{"compound": "Hf2NbTiO8", "space_group": "P-42m", "system": "+0.75% biaxial strain in the (001) plane", "method": "DFT (PBEsol)", "remark": "doubtful: the cells may be in different spin or electronic states, so their differences needn't come from the stated change", "atomic volume [Å3/atom]": 10.5}
{"compound": "ordered Al0.5Ga0.5P0.5As0.5", "space_group": "Pmc21", "system": "at a pressure of 0.5 GPa", "method": "DFT (PBEsol)", "remark": "doubtful", "mean high-frequency relative permittivity": 10.23, "long-wavelength index of refraction (isotropic average)": 3.198}
{"compound": "ScAgF4", "space_group": "R-3m", "method": "SevenNet-0 (machine-learned potential)", "K_0 [GPa]": 73}
{"compound": "InYN2 (indium yttrium nitride)", "space_group": "R3m", "method": "PET-MAD-S 1.6+D3(BJ) (machine-learned potential)", "lowest ω_opt(Γ) (< 0 if imaginary) [1/cm]": 82.29}
{"compound": "TiGeSi", "space_group": "C2/c", "system": "-1% uniaxial strain along [001]", "method": "DFT (PBE)", "DOS within ~0.2 eV of E_F [states/eV per atom]": 0.367, "strain energy E_s [meV per atom]": 1.348, "uniaxial stress σ (positive in tension) [GPa]": -2.774}
{"compound": "ordered WS1.5Te0.5", "space_group": "P3m1", "method": "PBE+D3(BJ)", "atomic volume [Å3/atom]": 18.9}
{"compound": "MnFe2Ni9 intermetallic", "space_group": "P4/mmm", "system": "-1% equibiaxial strain in (001)", "method": "DFT (PBEsol)", "lattice strain perpendicular to the (001) planes [%]": 1.141}
{"compound": "LuTiAl2O6", "space_group": "P4/mmm", "system": "at 2.5 GPa", "method": "DFT (PBE)", "calculated band-gap energy [eV]": 0.00}
{"compound": "Ba2H3NO6", "space_group": "P-62m", "system": "+1% strain applied along the [0001] axis", "method": "PBE+D4", "remark": "doubtful", "directionally averaged hole effective mass (harmonic mean) [mₑ]": 1.638}
{"compound": "PbNi3SnS2", "space_group": "R-3m", "system": "+1.2% biaxial strain in the (0001) plane", "method": "DFT (PBE)", "calculated band-gap energy [eV]": 0.00}
{"compound": "ordered CaW0.5Mo0.5O4", "space_group": "C2", "system": "-2.4% strain applied along the [010] axis", "method": "PET-MAD-S 1.6+D3(BJ) (machine-learned potential)", "strain energy E_s [meV per atom]": 0.623, "uniaxial stress σ (positive in tension) [GPa]": -0.426}
{"compound": "ordered W0.25Mo0.75S1.75Te0.25", "space_group": "P3m1", "system": "+1% equibiaxial strain in (0001)", "method": "PBE+D3(BJ)", "unit cell dimension a [Å]": 3.221, "length of lattice vector c [Å]": 24.52, "theoretical density [g/cc]": 6.209, "average distance from each atom to its closest neighbor [Å]": 2.437, "distance from tellurium to the closest atom in its first coordination shell [Å]": 2.700, "largest Te–ligand distance in the first coordination shell [Å]": 2.700}